Simulation summary

formula	system	functional	remark	+1/0 thermodynamic transition level with respect to the VBM of bixbyite In2O3 [eV]	0/-1 thermodynamic transition level with respect to the VBM of bixbyite In2O3 [eV]
Zn in place of In close to the boundary between an amorphous Al2O3 film and the underlying bixbyite-structure In2O3(001)	in the bixbyite In2O3 region, d = 3.9 Å from interface 1	HSE	one site in one model; a metastable level; this method missed its lab check	0.98	0.86